PBEsol on rescaled r2SCAN geometries gives a free-standing 0.96 nm diameter [110] nanowire of Al3Zr (space group I4/mmm) (D023 structure, 24 atoms per repeat, as Al18Zr6) (remark: this method missed its lab check on elements' work functions) a WF of 4.06 eV. r2SCAN+rVV10 predicts that the reaction GaCH3(g) + H* → GaH(CH3)* (insertion in a surface bond) at a surface Ge atom on Ge(001)-(2×1):H (2.56 nm² cell) (remark: not checked against measurements) has a ΔE_ads before reaction (negative if bound) of -0.60 eV and an energy of reaction, from isolated reactants to product of -1.52 eV. rev-vdW-DF2 gives the band of the symmetric N-H stretch of weakly hydrogen-bonded NH2 bonded to Si (2 modes per cell) at the reacting site after the step N-H* + HfBr4 → N-HfBr3* + HBr on β-Si3N4(0001) with 6.0 NH2/nm² and 6.0 NH/nm² (1.5 nm² cell) (remark: the product may have lower forms) a mean length of the bonds involved in the stretch of 1.023 angstrom. r2SCAN on HSE06 geometries gives the Mg_{Al}-H_{i} associate in 2H-aluminum nitride (charge +1, spin 1/2, about Cs symmetry, nucleus: Mg with 4 N at 1.98 to 2.23 Å, part of the defect, 2.23 Å from the atom with the most spin) (remark: the sign means little, as η is near 1) a ²⁵Mg quadrupolar coupling constant CQ of -16.0 MHz. r2SCAN meta-GGA gives a vacancy of As next to interstitial H in CuAu-I ordered InGaAs2 (space group P-4m2) (In and Ga in alternate (001) planes (the real alloy is mostly random), charge +2, C2v symmetry, local vibrational mode: the 2nd highest of 3, a bend or wag of H across its bonds to In and In) (remark: the structure may be metastable in r2SCAN) a H→D isotope shift of the defect's harmonic vibrational frequency of -197.3 cm⁻¹ and a harmonic H/D frequency ratio with the defect's H replaced by D of 1.407. r2SCAN meta-GGA gives a Ga atom (with a share of the trapped electrons; neighbours O at 1.88, 1.88 and 1.99 Å; nearest metal Zn at 2.50 Å; 2.54 Å from the defect) at interstitial H (charge -1; as a hydroxyl; nearest metals Zn at 2.3 Å, Zn at 2.4 Å, Zn at 2.5 Å, Ga at 2.5 Å and Zn at 2.7 Å) in amorphous Ga-Zn oxide (Ga:Zn = 1:5) (remark: such values missed their lab check; a learned potential made the glass; metals trap two of the electrons, and in HSE06 such forms are almost never as stable as charge +1; includes a lasting rearrangement of the glass) a NQCC C_Q for Ga-71 of -22.0 MHz and an EFG asymmetry parameter η of 0.52. r2SCAN+rVV10 predicts that the band of the bend of OH bonded to two Al and Ru (the lower in wavenumber of 2 such; one mode per cell) at the reacting site after the step Ru(dmbd)(CO)3 → Ru(dmbd)(CO)2* + CO (dmbd = 2,3-dimethylbutadiene) on hydroxylated α-Al2O3(0001), with 15.3 bridging OH per nm² (1.4 nm² cell) (remark: the product may have lower forms) has an assigned motion's contribution to the vibrational band of 76 %. r2SCAN meta-GGA predicts that a Ga atom (bonded to 5 O; 3.66 Å from the defect) at an O vacancy (charge 0; the missing O was bonded to 2 In, 1 Ga and 1 Zn; nearest metals Zn at 1.7 Å, In at 2.1 Å, In at 2.1 Å, Ga at 2.5 Å and In at 3.3 Å) in amorphous indium gallium zinc oxide with an atomic ratio of In:Ga:Zn = 1:2:1 (remark: not checked against measurements; a learned potential made the glass; with the core hole its sign may differ) has an initial-state gallium 1s core-electron binding energy minus its mean value in the film without defects of -0.08 eV and a defect-induced initial-state shift in the Ga 1s binding energy of the same atom of 0.05 eV. r2SCAN meta-GGA predicts that a Ga atom (bonded to 4 O; 2.47 Å from the defect) at interstitial H (charge -1; as a hydroxyl; nearest metals Ga at 2.5 Å, In at 2.5 Å, In at 2.7 Å, In at 2.7 Å and In at 2.8 Å) in amorphous InGaO_x (In/Ga = 1/1) (remark: not checked against measurements; a learned potential made the glass; it may ionize in a larger cell; metals trap two of the electrons, and in HSE06 such forms are almost never as stable as charge +1; includes a lasting rearrangement of the glass; without the cell's charged background, about 0.2 eV higher per unit of positive charge; with the core hole its sign may differ) has an initial-state gallium 1s core-electron binding energy minus its mean value in the film without defects of 0.11 eV and a defect-induced initial-state shift in the Ga 1s binding energy of the same atom of 0.24 eV. r2SCAN + one-dimensional multiphonon theory with HSE06 coupling gives the Al_{Hf}-v_{O} associate in monoclinic hafnia (space group P21/c) (on the O site with 3 Hf neighbours at a mean 2.08 Å, net spin 1 μB at charge 0 and 0 μB at charge -1, in a metastable form at charge -1) (remark: such values missed their lab check badly, and real capture can be far faster) a direct multiphonon electron capture cross-section at room temperature, charge state 0 of 1.3e-15 cm². r2SCAN meta-GGA gives an additional F atom in a-Al60Ti40 (in one cell, at the most stable site, with nearby atoms Ti 2.05, Ti 2.05, Ti 2.08, Ti 2.12 Å away, without zero-point energy) (remark: not checked against measurements; a learned potential made the glass) a solution energy E_sol at the lowest-energy site (per atom, referenced to F2 gas) of -3.75 eV. DFT (PBEsol) predicts that wurtzite AlN with Hf on 6.25% of the cation sites and compensating vacancies on 2.08% of the cation sites ((0001) film at +1% biaxial strain, one quasi-random Al44Hf3N48 cell, lowest unconstrained path found for polarization reversal in 48 formula units) (remark: not checked against measurements) has a polarisation switching barrier of 74.7 meV per formula unit. HSE06+rVV10 on r2SCAN+rVV10 geometries predicts that one V atom on free-standing single-layer 1H-MoS2 with a lone substitutional Nb on one Mo position (remark: not checked against measurements; assumes that the spin changes freely) has a permeation barrier across the sheet, referenced to the landing site of 4.17 eV. BEEF-vdW on rescaled rev-vdW-DF2 geometries predicts that S* on Co/Si-terminated CoSi2(110) (1.2 S atoms/nm², most stable site) (remark: the same calculation in rev-vdW-DF2 missed its lab check on pure metals) has an E_ads(S) vs. H2S(g) − H2(g) (exothermic if < 0) of -1.16 eV. PBEsol ΔSCF on r2SCAN+rVV10 geometries gives a C atom (in C6H13O3V; bonded to O and 2 C) of the adsorbed product of the step O-VO(OiPr)2* + H → O-VO(OiPr)(OCMe2)* + H2 (earlier: VO(OiPr)3 binds at O-H and loses OiPr as iPrOH) on α-cristobalite SiO2(101) with 4.9 single silanols per nm² (coverage 0.61 per nm²) (remark: not checked against measurements; the product may have lower forms; less sure, as electrons probably drifted into a level that the hole pulls down) a core-level C 1s binding-energy shift (relative to C bonded to H, O and 2 C in gaseous VO(OiPr)3) of 0.18 eV. DFT (PBEsol) predicts that Cu substituting for Al at the coincidence interface of Al3Sc(111) with N-terminated wurtzite AlN(000-1) (one solute atom per 1.16 nm², matched at 4:13 surface cells, rotated by 13.9°, AlN strained by 3.2% and 3.2%) (remark: the same calculation in r2SCAN missed its lab check; an idealized interface, with no sites tried inside the AlN; the conductor would break within itself first; the fracture surfaces are metastable) has a change in ideal work of separation per segregant atom, Rice-Wang thermodynamic model, segregant on the Al3Sc fracture surface (negative if embrittling) of 0.10 eV. rev-vdW-DF2 gives the bond scission of adsorbed CH3N(CH3)CH2CH(O)N(CH3)CH3 that gives CH3N(CH3)CH2CHN(CH3)CH3* and O* on cobalt (0001) (remark: not checked against measurements) a reaction energy relative to isolated adsorbed species, without coadsorbate interactions of -0.33 eV. harmonic transition-state theory on RPBE//rev-vdW-DF2 predicts that the reaction Ir(cyclo[CCH2CH2CHCHCH2CH2CH])* → Ir* + cyclo[CCH2CH2CHCHCH2CH2CH]* on Ir(111) precovered with 3.9 N per nm² (1.03 nm² cell) (remark: the layer rearranges into a higher form than its reference, and a lower one may exist; a lower path may have been missed; DFT didn't follow the whole path; the saddle is mainly another motion than the bond's breaking) has a common logarithm of the rate constant of the back reaction in s⁻¹ per site, at 300 °C and unit coverages of 0.3. harmonic transition-state theory on optB88-vdW//rev-vdW-DF2 predicts that the reaction Si3H8* → SiH3SiH2* + SiH3* on Si-terminated C54-TiSi2(111) precovered with 4.4 CH3CH(CH3)O per nm² (1.36 nm² cell) (remark: the same calculation in rev-vdW-DF2 missed its lab check on clean surfaces' barriers; the surface itself rearranges; the layer rearranges into a lower form than its reference; an adsorbed state may be short-lived; it may split as it lands; the layer has a lower arrangement that the search missed; the saddle has no imaginary mode on a rigid slab; counts from the reactant's rearranged layer; the top may be too high, as its layer is in a higher form than the reactant's; the search may have missed a lower arrangement of the layer) has a base-10 logarithm of the forward reaction rate constant in s⁻¹ at 200 °C of -18.8, a base-10 logarithm of the forward reaction rate constant in s⁻¹ at 300 °C of -14.1 and a base-10 logarithm of the forward reaction rate constant in s⁻¹ at 400 °C of -10.7. PBEsol ΔSCF on HSE06 geometries predicts that a C atom (bonded to 1 H at 1.09 Å and 3 Si at 1.88 Å; bonded to the added H; 4.0 Å into the 4H-SiC from the interface) at interstitial H (charge +1; 2.9 Å into the 4H-SiC from the interface) in a stack of 4H-SiC(1-100)/SiO2 interface structure (remark: atoms' shifts narrowly missed their lab check; one small model of the interface) has a ΔEB(C 1s) relative to the mean EB inside the 4H-SiC without the defect of 0.84 eV, an initial-state contribution to the C 1s core-level shift relative to the mean line position inside defect-free 4H-SiC of 0.81 eV and a final-state contribution to the C 1s core-level shift relative to the mean line inside defect-free 4H-SiC of 0.03 eV. HSE06 on r2SCAN geometries gives an In atom (bonded to 5 O; 3.35 Å from the defect) at interstitial H (charge -1; as a hydroxyl; nearest metals Zn at 2.5 Å, In at 2.6 Å, In at 2.8 Å, In at 2.9 Å and In at 3.3 Å) in amorphous indium gallium zinc oxide with an atomic ratio of In:Ga:Zn = 10:1:1 (remark: such values missed their lab check, which had only other elements; a learned potential made the glass; it may ionize in a larger cell; metals trap two of the electrons, and in HSE06 such forms are almost never as stable as charge +1) a ¹¹⁵In NQCC (C_Q) of 286 MHz. LDA on PBEsol geometries gives magnesium atoms randomly occupying silicon lattice sites in nickel monosilicide (space group Pnma) (12.0 per 100 lattice sites, or 24% of the Si sites) (remark: a cell changed shape, which a film might not allow) a Fermi-level DOS per atom of 0.32 states/(eV atom). r2SCAN meta-GGA predicts that an In atom (bonded to 6 O; 3.38 Å from the defect) at interstitial H (charge -1; as a hydroxyl; nearest metals In at 2.4 Å, In at 2.5 Å, Zn at 2.6 Å, Zn at 2.8 Å and In at 3.0 Å) in amorphous In-Zn oxide (In:Zn = 1:3) (remark: such values missed their lab check, which had only other elements; a learned potential made the glass; it may ionize in a larger cell; metals trap two of the electrons, and in HSE06 such forms are almost never as stable as charge +1) has a ¹¹⁵In NQCC (C_Q) of -233 MHz and an EFG asymmetry parameter η of 0.40. HSE06 ΔSCF on r2SCAN+rVV10 geometries predicts that an O atom (bonded to 2 Si of the surface) of reacted N2O (split into N2 (with no bond to the surface) and O (on Si)) on (2×1)-reconstructed Si0.5Ge0.5(100) with each dimer atom capped by a single Cl (coverage 0.82 per nm²) (remark: not checked against measurements; one random arrangement of the alloy; other products may be lower) has a ΔBE(O 1s) vs. O bonded to N in N2O(g) of -4.56 eV.